DFT results

wolframite-type MgMoO4 in P2/c, V_{Mg} center, in the growth limit that most favours this defect; r2SCAN with HSE06 band edges (remark: further charges may be stable); defect formation energy E^f for a mid-gap Fermi level: 2.51 eV
B2Cu2S3Se in C2, V_{Cu} center; r2SCAN with HSE06 band edges; charge-state transition level (0/−) referenced to the VBM: 0.09 eV; charge-state transition level (0/−) under the CBM: 2.48 eV
CoLaSi3(001) in I4mm, La-terminated, with Si beneath and, on the other side, Co-terminated, with 2 Si beneath; r2SCAN; mean E_surf: 1.67 J/m²; mean direction-averaged surface stress (tensile positive): 0.5 N/m
Nb3ICl7 in P3m1; r2SCAN+rVV10; monolayer total magnetic moment: 1 μB per formula unit; monolayer thickness t (top to bottom atomic plane): 3.85 Å; layer strain upon isolation from the bulk: 0.0 %; d_interlayer (bulk): 6.82 Å; closest interlayer contact distance: 3.59 Å
Na2ZnV2O7 in P-421m, (001) surface, ending in 2 Na over 2 O, from the bulk band edges; HSE06; CBM depth below vacuum: 1.65 eV
O6Sc2Te in P42/mnm, Sc_{Te} center, in the growth limit that most favours this defect; r2SCAN with HSE06 band edges; defect formation energy E^f for a mid-gap Fermi level: 3.04 eV
N3WY in P21/m, Y_{W} center; r2SCAN with HSE06 band edges (remark: further charges may be stable); zero-phonon line for hole capture in charge state -3: 1.24 eV; reorganization energy for hole capture by the q = -3 defect: 0.41 eV; mean phonon energy Eph for capture of a hole by the -3 charge state: 36 meV; S (Huang–Rhys, lower bound) for h⁺ capture at q = -3: 11.4; classical energy barrier for hole capture by multiphonon emission at charge -3: 0.41 eV; luminescence peak if a centre of charge -3 captures a hole radiatively: 0.83 eV
CsO8P2Sb(0001) in P-3, terminated by half a layer of Cs, with O beneath; r2SCAN; outward shift δz of outer Cs atoms with respect to mid-slab: -0.45 Å
Ag2Sr(001) in Imma, Sr-terminated, with 2 Ag beneath; r2SCAN; half the trace of the surface stress tensor (tensile positive): 0.8 N/m
CaTiTeO6 in P312, F on O's site; r2SCAN with HSE06 band edges; N_unpaired (q = +1): 0.00; N_unpaired (q = 0): 1; N_unpaired (q = -1): 0.00
m-O2Zr, Hf_{Zr}–C_{O} center; PBE0; binding energy of the complex (C_{O}^3+ + Hf_{Zr}^0 -> (C_{O}-Hf_{Zr})^3+, energy released on pairing): -0.05 eV; binding energy of the complex (C_{O}^+ + Hf_{Zr}^0 -> (C_{O}-Hf_{Zr})^+, energy released on pairing): 0.01 eV; binding energy of the complex (C_{O}^2- + Hf_{Zr}^0 -> (C_{O}-Hf_{Zr})^2-, energy released on pairing): -0.04 eV
CmOAt in P4/nmm; r2SCAN+rVV10; cell volume per atom: 25.9 Å3/atom
AgBSe2 in I-42d, Se_{B} center; HSE06; charge-state transition level (2−/3−) referenced to the VBM: 1.96 eV; charge-state transition level (2−/3−) under the CBM: 0.66 eV
In4P4SZn(01-120) in R3m, In4P4SZn-terminated, with In4P4SZn beneath, from the bulk band edges; r2SCAN+rVV10; CBM depth below vacuum: 4.20 eV
Y2Fe2Si2C in C2/m, (100) surface, ending in Y over C and, on the other side, ending in Si over Fe; r2SCAN; mean E_surf: 1.98 J/m²; mean direction-averaged surface stress (tensile positive): 0.6 N/m
anatase (O2Ti), V_{Ti}–Nb_{Ti} center; HSE06; binding energy of the complex (Nb_{Ti}^+ + V_{Ti}^4- -> (Nb_{Ti}-V_{Ti})^3-, energy released on pairing): 0.57 eV
alpha-GaPO4 in P3121, Zn on Ga's site; r2SCAN with HSE06 band edges (remark: further charges may be stable); charge-state transition level (0/−) referenced to the VBM: 2.28 eV; charge-state transition level (0/−) under the CBM: 4.41 eV
BaP10Si7 in P1, Gd_{Ba} center; r2SCAN with HSE06 band edges; number of unpaired electrons outside 4f shells in charge state +1: 0.00; number of unpaired electrons outside 4f shells in charge state 0: 1
HgMg3Se4 in P-43m, V_{Mg} center; HSE06; charge-state transition level (0/2−) referenced to the VBM: 1.30 eV; charge-state transition level (0/2−) under the CBM: 1.03 eV
AgAlSSe in Cc, self-localized electron; r2SCAN (remark: no self-trapped carrier was found); polaron stabilization energy: 0.00 eV
Ba2In2O6Sr(101) in I4/mmm, InO-terminated, with O beneath, from the bulk band edges; r2SCAN; ionization potential (IP): 4.42 eV
Sc4O4S3 in Amm2, (100) surface, ending in half a plane of ScO over S, from the bulk band edges; HSE06; ionization potential (IP): 5.75 eV
B6Ba7NbO18(10-10) in R-3, terminated by 2 O, with BaB2O beneath, from the bulk band edges; HSE06; CBM depth below vacuum: 0.73 eV
AlBiS3(10-2) in P21/c, S-terminated, with Bi beneath; r2SCAN+rVV10; γ_surf: 0.27 J/m²